With r²SCAN on HSE06 geometries, we obtain for substitutional Cr on the Zr site in monoclinic ZrO$_{2}$ (charge +1, spin 1/2, about C1 symmetry, nucleus: O with 1 Cr at 1.78 Å and 2 Zr at 2.16 to 2.21 Å, 1.78 Å from the atom with the most spin) a quadrupole coupling eQVzz/h of ¹⁷O of -3.53 MHz and a net spin on the atom (in its Voronoi cell) of 0.023 electrons.

Calculations on the Mg-N pair ($\mathrm{Mg_{Al}}$–$\mathrm{N_{O}}$) in theta-Al$_{2}$O$_{3}$ (charge +1, spin 1/2, on the O site with 3 Al at a mean 1.83 Å and the Al site with 6 O at a mean 1.93 Å, about C1 symmetry, nucleus: O with 3 Al at 1.76 to 1.88 Å, 2.56 Å from the atom with the most spin) with r²SCAN on HSE06 geometries yield a quadrupole coupling eQVzz/h of ¹⁷O of 2.84 MHz and a net spin on the atom (in its Voronoi cell) of 0.029 electrons.

With DD-PBE0 on HSE06 geometries, we obtain for the Ca-Sn pair ($\mathrm{Ca_{Hf}}$–$\mathrm{Sn_{Hf}}$) in monoclinic HfO$_{2}$ (charge -1, spin 1/2, about C1 symmetry, nucleus: O with 1 Sn at 2.00 Å, 1 Hf at 2.09 Å, 1 O at 2.16 Å and 1 Ca at 2.44 Å, with the most spin) (remark: this charge is never the stable one; the sign means little, as η is near 1) a quadrupole coupling eQVzz/h of ¹⁷O of 7.48 MHz.

Calculations on the F-N pair ($\mathrm{F_{O}}$–$\mathrm{N_{O}}$) in rutile GeO$_{2}$ (charge +1, spin 1/2, about C2v symmetry, nucleus: O with 3 Ge at 1.89 to 1.90 Å, 2.65 Å from the atom with the most spin, mean of 4 alike) with r²SCAN on HSE06 geometries yield a quadrupole coupling eQVzz/h of ¹⁷O of 7.69 MHz and a net spin on the atom (in its Voronoi cell) of 0.023 electrons.

Calculations on the La-vacancy pair ($\mathrm{La_{Zr}}$–$\mathrm{V_{O}}$) in Hf1 O4 Zr1 [Pc] (polar orthorhombic phase, Hf and Zr in alternate (001) planes, charge 0, spin 1/2, on the O site with 1 Hf and 2 Zr at a mean 2.11 Å, about C1 symmetry, nucleus: O with 2 Zr at 2.13 to 2.27 Å and 2 Hf at 2.14 to 2.17 Å, 2.17 Å from the atom with the most spin) with r²SCAN on HSE06 geometries yield a quadrupole coupling eQVzz/h of ¹⁷O of -1.52 MHz and a net spin on the atom (in its Voronoi cell) of 0.009 electrons.

Calculations on substitutional As on the Ga site in β-Ga$_{2}$O$_{3}$ (charge +1, spin 1/2, on the Ga site with 4 O at a mean 1.84 Å, about Cs symmetry, nucleus: O with 1 As at 1.80 Å and 2 Ga at 1.96 Å, 1.8 Å from the atom with the most spin) with r²SCAN on HSE06 geometries (remark: this charge is never the stable one; the sign means little, as η is near 1) yield a quadrupole coupling eQVzz/h of ¹⁷O of 5.97 MHz.